At the r2SCAN level, amorphous Ru₅₀Zr₅₀ with one added Zr atom (geometry-optimized from the largest cavities, site average) (remark: a learned potential made the glass) shows a Bader charge of Zr (at the easiest hop's saddle) of 1.03 e, a Bader volume of Zr (at the easiest hop's saddle) of 16.2 Å³, a magnetic moment of Zr (at the easiest hop's saddle) of 0 μB and a distance from Zr to its nearest atom (at the easiest hop's saddle) of 2.48 Å. At the r2SCAN level, a Cr-on-Zr substitution (CrZr) in monoclinic ZrO₂ (charge +2, atom: Zr with 7 O at 1.98 to 2.86 Å, 4.2 Å from the defect) (remark: metastable, as the same atoms form a lower defect; the ground state's spin is unsure) shows a Bader charge of Zr (ground state) of 2.63 e and a change in the Bader charge of Zr (from the perfect crystal) of -0.03 e. At the r²SCAN on r²SCAN+rVV10 geometries level, a Zr atom (in Cl3Zr; bonded to 3 Cl, and to 3 O of the surface) of the adsorbed product of the step O-H* + ZrCl4 → O-ZrCl3* + HCl on hydroxyl-terminated hexagonal La₂O₃(0001) with a surface OH density of 10.0 nm⁻² (coverage 0.83 × 10¹⁴ cm⁻²) (remark: one of several forms of this termination; the surface is metastable, as it has a lower form; the product may have lower forms) shows a Bader charge of Zr (ground state) of 2.53 e. According to r2SCAN, an extra Zr atom in amorphous W39Si23N38 (relaxed from the largest voids, mean over sites) (remark: a learned potential made the glass) has a Bader charge of Zr (at the easiest hop's saddle) of 1.97 e, a Bader volume of Zr (at the easiest hop's saddle) of 13.2 Å³, a magnetic moment of Zr (at the easiest hop's saddle) of 0 μB and a distance from Zr to its nearest atom (at the easiest hop's saddle) of 2.09 Å. According to r2SCAN, vacancy-mediated Zr diffusion in Mo₂C (space group Pbcn) (substituting for Mo, with an Mo vacancy partner, cell setting a < c < b) has a Bader charge of Zr (at the transition state) of 1.60 e, a magnetic moment of Zr (at the transition state) of 0 μB, a relaxation volume (at the transition state) of 2.3 Å³ and a shortest Zr-C distance (at the transition state) of 2.20 Å. At the r²SCAN on r²SCAN+rVV10 geometries level, a Zr atom (bonded to 4 N, and to O of the surface) of intact adsorbed Zr(NEtMe)4 on dried amorphous SiO₂ surface with strained, exposed Si and a free OH density of 1.4 nm⁻² (coverage 0.69 × 10¹⁴ cm⁻²) (remark: one small patch, and a learned potential made the glass; the surface is metastable, as it has a lower form; at best metastable, as a reacted form is lower) shows a Bader charge of Zr (ground state) of 2.37 e, a Bader charge of Zr (with the core hole, counting its charge) of 2.28 e and an adsorbate's gain of Bader electrons with the core hole (which overstates the charge transfer) of 0.14. At the r2SCAN level, a Zr atom (bonded to 6 O at 2.03 to 2.31 Å and 1 F at 2.14 Å; bonded to the added F; 3.3 Å into the monoclinic ZrO2(010) from the electrode's outer plane) at F on O's site (2.0 Å into the monoclinic ZrO2(010) from the electrode's outer plane) in a stack of monoclinic ZrO2(010) between TiN(001) electrodes with 5.5 more O per nm² (remark: one small model of the interface) shows a Bader charge of Zr (ground state) of 2.71 e and a gain of electrons on the atom with a core hole (in the bands within about 1 eV of the Fermi level) of 0.62.